r2SCAN+rVV10 predicts that InSn2Te3 (P-3m1, #164) has a net magnetic moment μ of 0.00 μB per atom.

r2SCAN gives Ag2Ti4O9 (C2/m, #12) a net magnetic moment μ of 0.00 μB per atom.

r2SCANh gives AgAuTeS3 (P2_1/c, #14) a net magnetic moment μ of 0.00 μB per atom.

PBEsol predicts that Sr2Ag2Al (Fdd2, #43) has a net magnetic moment μ of 0.00 μB per atom.

r2SCAN gives CaSc2O4 (Pnma) a net magnetic moment μ of 0.00 μB per atom.

HSE06 gives NaGe2N3 (Cmc21) a net magnetic moment μ of 0.00 μB per atom.

r2SCAN+rVV10 gives Ge3AsTe4 (Imm2) a net magnetic moment μ of 0.00 μB per atom.

r2SCAN gives Ra2NiScPO3 (P4/nmm, #129) a net magnetic moment μ of 0.00 μB per atom.

r2SCAN predicts that Zr5Ru19P12 (P-62m, #189) has a net magnetic moment μ of 0.00 μB per atom.

r2SCAN+rVV10 predicts that SrGdBi (P4/nmm, #129) (remark: the magnetic order is undecided) has a net magnetic moment μ of 2.88 μB per atom.

r2SCAN predicts that Cs2Ti4O9 (C2/m) has a net magnetic moment μ of 0.00 μB per atom.

r2SCAN predicts that beta-thorium disilicide has a net magnetic moment μ of 0.00 μB per atom.